r²SCAN+rVV10 predicts that tetragonal GaAl$_{4}$P$_{2}$As$_{3}$ (I-4m2) has a directional harmonic mean hole mass ⟨1/m$_{h}$*⟩⁻¹ of 0.276 m₀.

r²SCAN+D3(BJ) predicts that tetragonal Zn$_{2}$SnSiAs$_{4}$ (I-42m) has a directional harmonic mean hole mass ⟨1/m$_{h}$*⟩⁻¹ of 0.119 m₀.

DFT (LDA) gives trigonal MgPb$_{2}$S$_{3}$ (P-3m1) a directional harmonic mean hole mass ⟨1/m$_{h}$*⟩⁻¹ of 0.233 m₀.

DFT-r2SCAN gives CsLaTe2 (R3m) a directional harmonic mean hole mass ⟨1/m$_{h}$*⟩⁻¹ of 0.650 m₀.

DFT-PBEsol predicts that Zn8Se4Te3S (R3m) has a directional harmonic mean hole mass ⟨1/m$_{h}$*⟩⁻¹ of 0.209 m₀ and a mixing energy relative to Zn$_{2}$SeTe and Zn$_{2}$SeS in the R3m structure of 11.92 meV per atom.

DFT-r2SCAN gives Mg2Cd2HgSSe4 (Pm) a directional harmonic mean hole mass ⟨1/m$_{h}$*⟩⁻¹ of 0.335 m₀, a 50th-percentile optical transition energy of 5.626 eV and a mixing energy relative to Mg$_{2}$Cd$_{3}$SSe$_{4}$ and Mg$_{2}$Hg$_{3}$SSe$_{4}$ in the R3m structure of 1.166 meV per atom.

SCAN+rVV10 gives tetragonal Cs$_{5}$AuBr$_{4}$ (I4/mmm) a directional harmonic mean hole mass ⟨1/m$_{h}$*⟩⁻¹ of 1.089 m₀.

DFT-HSE06 predicts that Cu4 F4 O1 S1 Se2 Sr4 (I4mm) (remark: doubtful) has a directional harmonic mean hole mass ⟨1/m$_{h}$*⟩⁻¹ of 0.898 m₀.

DFT-PBEsol gives monoclinic Cs$_{4}$Bi$_{2}$O$_{5}$ (Cm) (remark: doubtful) a directional harmonic mean hole mass ⟨1/m$_{h}$*⟩⁻¹ of 4.507 m₀.

rev-vdW-DF2 predicts that trigonal Ba$_{3}$SeTe$_{2}$ (P-3m1) has a directional harmonic mean hole mass ⟨1/m$_{h}$*⟩⁻¹ of 0.332 m₀.

r²SCAN+rVV10 gives MgBeCd2Te4 (Cm) a directional harmonic mean hole mass ⟨1/m$_{h}$*⟩⁻¹ of 0.309 m₀.

DFT-PBEsol predicts that CaZrNb2O8 (I-4m2) has a directional harmonic mean hole mass ⟨1/m$_{h}$*⟩⁻¹ of 1.608 m₀, a G$_{VRH}$ of 40.83 GPa, an aggregate Young's modulus Y (VRH) of 111.7 GPa, an elastic stiffness coefficient c$_{11}$ of 237.7 GPa, an elastic stiffness coefficient c$_{12}$ of 73.19 GPa and an elastic stiffness coefficient c$_{13}$ of 90.27 GPa.

HISS predicts that rhombohedral CoRh$_{3}$Te$_{4}$Br$_{4}$ (R3m) has a directional harmonic mean hole mass ⟨1/m$_{h}$*⟩⁻¹ of 0.904 m₀.

DFT-PBEsol predicts that monoclinic CsRb$_{3}$Li$_{2}$Sb$_{2}$ (Pm) has a directional harmonic mean hole mass ⟨1/m$_{h}$*⟩⁻¹ of 2.008 m₀, a maximum phonon frequency at Γ (simulation cell) of 435.7 cm^-1, a 50th-percentile optical transition energy of 2.682 eV and a mixing energy relative to Cs$_{2}$LiSb and Rb$_{2}$LiSb in the Cmcm structure of 2.6 meV per atom.

SCAN+rVV10 predicts that ZrGeO4 (I41/amd) has a directional harmonic mean hole mass ⟨1/m$_{h}$*⟩⁻¹ of 2.527 m₀.

rMS-RPBEl gives tetragonal magnesium germanium nitride (I-42d) a directional harmonic mean hole mass ⟨1/m$_{h}$*⟩⁻¹ of 0.567 m₀.

DFT-r2SCAN gives Sr4Ca2SSe3Te2 (C2/m) a directional harmonic mean hole mass ⟨1/m$_{h}$*⟩⁻¹ of 0.443 m₀ and a mixing energy relative to Ca$_{6}$SSe$_{3}$Te$_{2}$ and Sr$_{6}$SSe$_{3}$Te$_{2}$ in the C2/m structure of 30.07 meV per atom.

vdW-DF-cx gives Pb4O2SBr2 (C2/m) a directional harmonic mean hole mass ⟨1/m$_{h}$*⟩⁻¹ of 1.335 m₀.

OFR2 predicts that a sheet of InS (R-3m) (2 layers) has a directional harmonic mean hole mass ⟨1/m$_{h}$*⟩⁻¹ of 5.048 m₀.

DFT-r2SCAN gives monoclinic Mg$_{4}$SnSeS$_{2}$Te$_{2}$ (Pm) a directional harmonic mean hole mass ⟨1/m$_{h}$*⟩⁻¹ of 0.665 m₀, a 50th-percentile optical transition energy of 4.416 eV and a mixing energy relative to Mg$_{4}$SnS$_{3}$Te$_{2}$ and Mg$_{4}$SnSe$_{3}$Te$_{2}$ in the R3m structure of 1.317 meV per atom.

BLYP gives Sr2PbS3 (C2/c) a directional harmonic mean hole mass ⟨1/m$_{h}$*⟩⁻¹ of 1.233 m₀.

DFT-r2SCAN gives tetragonal AgZnVO$_{4}$ (I-4) (remark: doubtful) a directional harmonic mean hole mass ⟨1/m$_{h}$*⟩⁻¹ of 5.779 m₀.

DFT-PBEsol predicts that Mg2Mn2Te3Se (Fmm2) (remark: not the ground state) has a directional harmonic mean hole mass ⟨1/m$_{h}$*⟩⁻¹ of 0.332 m₀, a G$_{VRH}$ of 11.64 GPa, an aggregate Young's modulus Y (VRH) of 32.00 GPa, a maximum phonon frequency at Γ (simulation cell) of 268.6 cm^-1, a max. atomic spin moment m$_{s}$ of 4.253 μ_B and a magneto-crystalline anisotropy energy per atom (positive values indicate an easy axis) of 0.060 meV per atom.

DFT-r2SCAN predicts that monoclinic Cu$_{2}$ZrTeS$_{2}$ (C2/m) (remark: doubtful: the gap is so narrow that the bands may be inverted) has a directional harmonic mean hole mass ⟨1/m$_{h}$*⟩⁻¹ of 0.587 m₀.